Calculated properties

According to r2SCAN+rVV10, a surface Ru atom (bonded to 6 Al and 4 Ru, and to F of the adsorbate; level with the adsorbate-free surface's top heavy atom; one of 4 alike) beside reacted NF3 (split into N (on Al and Ru) and 3 × F (on Al and Ru)) on clean RuAl(110) slab (adsorption density 1.00 nm⁻²) (remark: other products may be lower) has a d_min(Ru–Al) of 2.46 Å, a maximum Ru–Al bond length of 2.79 Å, a d_min(Ru–Ru) of 2.84 Å, a longest Ru–Ru bond of 3.13 Å and a surface–adsorbate Ru–F bond length of 2.40 Å.